Simulation summary

According to r2SCAN+rVV10, single W atom on suspended single-layer 1T-TiS₂ with one V_S in the top face (adatom site after deposition from below) (remark: the spin state depends on the k-mesh) has a Hirshfeld magnetic moment of W of 0.02 Bohr magnetons and a total magnetisation of 1.34 Bohr magnetons.